{"formula": "Ca2Zn17", "sg": "R-3m", "case": "(0001) surface", "xc": "r²SCAN", "remark": "on the CaZn3 side of (0001), C next to Ca, H to Ca and Zn", "energy barrier for dissociating gaseous CH₄ on the surface (r²SCAN) [eV]": 1.692, "CH₄ dissociation barrier relative to the adsorbed molecule at the r2SCAN level [eV]": 1.87, "r2SCAN transition-state energy for CH₄ dissociation [eV]": 1.69}
{"formula": "titanium sulfide (TiS₃)", "sg": "No. 11", "case": "(001) facet", "xc": "band alignment (HSE06, as a correction to r²SCAN+rVV10)", "minimum band offset relative to CdTe (HSE06) [eV]": -0.61, "HSE06 hole injection barrier from CdTe at the lowest-energy surface [eV]": 0.13, "E_CBM − E_CBM(CdTe) for the most stable facet in HSE06 [eV]": -0.61}
{"formula": "ordered CuMg₁₄In₀.₅Al₀.₅O₁₆", "sg": "No. 65", "xc": "r²SCANh", "cell volume per atom [A^3/atom]": 9.4}
{"formula": "As₂Te", "sg": "No. 164", "xc": "r²SCAN+D4", "bulk modulus B [GPa]": 38}
{"formula": "Eu5Zr3S12", "sg": "P-62m", "xc": "r²SCAN", "remark": "the magnetic order is undecided", "total magnetic moment per atom [Bohr magnetons per atom]": 1.65}
{"formula": "technetium cadmium arsenide (TcCd₁₁As₂₄)", "sg": "No. 21", "xc": "r²SCAN+rVV10", "calculated band gap E_g [eV]": 0.00}
{"formula": "strontium magnesium hydride (Sr₂MgH₆)", "sg": "No. 164", "case": "(112̄1) facet", "xc": "r²SCAN", "γ_surf [J/m^2]": 0.57}
{"formula": "barium nickel tantalum oxide (Ba₃NiTa₂O₉)", "sg": "No. 164", "xc": "r²SCAN", "rigidity modulus [GPa]": 86, "Young modulus [GPa]": 218}
{"formula": "Pt-Cd-Ga compound Pt₃Cd₂Ga", "sg": "No. 166", "xc": "r²SCAN", "cell volume per atom [A^3/atom]": 17.1}
{"formula": "Bi₇WAs₈S₂₄", "sg": "No. 1", "xc": "r²SCAN+rVV10", "formation enthalpy [eV atom⁻¹]": -0.25}
{"formula": "zirconium niobium telluride (ZrNbTe₄)", "sg": "No. 12", "xc": "r²SCAN", "formation enthalpy [eV atom⁻¹]": -0.76}
{"formula": "Na2ZnO2", "sg": "P21/c", "xc": "r²SCAN", "ρ_calc [g/cm^3]": 3.69, "E_hull (compound itself excluded from the hull) [meV/atom]": -4, "cohesive energy per atom [eV atom⁻¹]": 3.40}
{"formula": "indium niobium sulfide (InNbS₂)", "sg": "No. 187", "xc": "r²SCAN", "formation enthalpy [eV atom⁻¹]": -1.04}
{"formula": "Ba-Zn-Ga compound Ba₂Zn₃Ga₅", "sg": "No. 115", "xc": "r²SCAN+rVV10", "ρ_calc [g/cm^3]": 6.28, "E_hull (compound itself excluded from the hull) [meV/atom]": 34, "cohesive energy per atom [eV atom⁻¹]": 2.88, "total DOS at the Fermi energy [per eV per atom]": 0.39}
{"formula": "Li3Cu7P4", "sg": "R3m", "xc": "r²SCAN", "calculated band gap E_g [eV]": 0.00}
{"formula": "Ge₄SbSe₅", "sg": "No. 71", "xc": "r²SCAN+rVV10", "formation enthalpy [eV atom⁻¹]": -0.10}
{"formula": "Ca₂YSbO₆(111̄)", "sg": "No. 14", "xc": "r²SCAN", "γ_surf [J/m^2]": 1.33}
{"formula": "Fe-Co compound Fe₂Co₁₃", "sg": "No. 2", "xc": "r²SCAN", "average formation energy E_f for a vacancy set [eV]": 1.72}
{"formula": "3C-SiC", "sg": "F-43m", "case": "(110) surface", "xc": "the study of adsorption in HSE06 (starting from r²SCAN's structures)", "remark": "at this coverage", "H adsorption energy (HSE06) [eV]": -1.07}
{"formula": "NaCl-type BaS(100)", "xc": "the study of adsorption in HSE06+D4 (starting from r²SCAN+rVV10's structures)", "H adsorption energy (HSE06+D4) [eV]": 1.73}
{"formula": "DyCu2Ge2", "sg": "I4/mmm", "case": "(103) surface", "xc": "RPBE", "ΔE_H (RPBE) [eV]": 0.05}
{"formula": "magnesium titanium tin oxide (Mg₄Ti₅SnO₁₆)", "sg": "No. 8", "case": "(001) facet", "xc": "r²SCAN", "remark": "may be polar", "γ_surf [J/m^2]": 1.12}
{"formula": "RuTe8S7O32", "sg": "P1", "xc": "r²SCAN", "cell volume per atom [A^3/atom]": 15.4}
{"formula": "Pt-Cu-Al compound Pt₃CuAl", "sg": "No. 65", "case": "(100) facet, sites: 2", "xc": "the study of adsorption in the RPA (on RPBE's orbitals and structures)", "RPA energy of CO bound to a single surface atom minus that at its lowest-energy other site [eV]": 0.06}